First-principles data

formula & space group & theory & remark & Pugh's ductility index (B/G) & longitudinal sound velocity v$_{L}$ [km/s] & sound velocity v$_{T}$ (shear mode) [km/s] & average elastic wave velocity v$_{m}$ [km/s] & T$_{Debye}$ [K] & lower limit of lattice thermal conductivity [W m⁻¹ K⁻¹] \\
\hline
Mn$_{6}$AlSi & P4/mmm & r2SCAN meta-GGA & metallic, and in good metals electrons carry most of the heat & 1.33 & 5.90 & 3.62 & 4.00 & 505 & 1.3 \\
V$_{3}$Mn$_{4}$Co & P4/mmm & r2SCAN meta-GGA & metallic, and in good metals electrons carry most of the heat & 1.27 & 5.77 & 3.57 & 3.94 & 502 & 1.3 \\
C$_{18}$H$_{20}$N$_{4}$O$_{8}$ & P-1 & r2SCAN+rVV10 & - & 2.23 & 3.79 & 2.01 & 2.25 & 323 & 1.0 \\
Pb2AuI7 & P-1 & r2SCAN+rVV10 & - & 1.91 & 2.14 & 1.19 & 1.32 & 117 & 0.22 \\
post-perovskite NaIrO$_{3}$ & - & r2SCAN meta-GGA & metallic, and in good metals electrons carry most of the heat & 1.96 & 4.90 & 2.70 & 3.01 & 401 & 1.1 \\
Sc4RuIr2 & R-3m & r2SCAN meta-GGA & metallic, and in good metals electrons carry most of the heat & 2.82 & 4.77 & 2.34 & 2.63 & 296 & 0.75 \\
MoFe$_{4}$ & I4/m & r2SCAN meta-GGA & metallic, and in good metals electrons carry most of the heat & 2.28 & 6.04 & 3.18 & 3.55 & 458 & 1.3 \\
Ta$_{2}$Pd$_{9}$Zn & P4/mmm & r2SCAN meta-GGA & metallic, and in good metals electrons carry most of the heat & 2.29 & 5.00 & 2.63 & 2.94 & 355 & 0.94 \\
C$_{25}$H$_{35}$NO$_{4}$ & P1 & r2SCAN+rVV10 & - & 2.19 & 3.55 & 1.89 & 2.11 & 310 & 0.99 \\
CaV$_{2}$O$_{4}$ & R3m & r2SCAN+U & - & 3.22 & 7.23 & 3.39 & 3.81 & 495 & 1.5 \\
BaAu$_{2}$GeSe$_{2}$S$_{2}$ & C2 & r2SCAN+rVV10 & - & 3.04 & 2.80 & 1.34 & 1.50 & 151 & 0.35 \\
Nb$_{5}$PdPt$_{4}$ & P4/mmm & r2SCAN meta-GGA & metallic, and in good metals electrons carry most of the heat & 2.10 & 5.30 & 2.86 & 3.19 & 376 & 0.96 \\
LiEu2Ge3 & Pnnm & r2SCAN meta-GGA & metallic, and in good metals electrons carry most of the heat & 1.41 & 3.86 & 2.33 & 2.58 & 268 & 0.58 \\
IrBiP & P2$_{1}$/c & r2SCAN meta-GGA & - & 1.61 & 4.66 & 2.71 & 3.01 & 331 & 0.76 \\
BaMg$_{2}$IrZn & P4/mmm & r2SCAN meta-GGA & metallic, and in good metals electrons carry most of the heat & 2.74 & 3.81 & 1.89 & 2.12 & 215 & 0.49 \\
Ca2IrAuC & P4/mmm & r2SCAN meta-GGA & metallic, and in good metals electrons carry most of the heat & 1.92 & 4.28 & 2.37 & 2.64 & 290 & 0.68 \\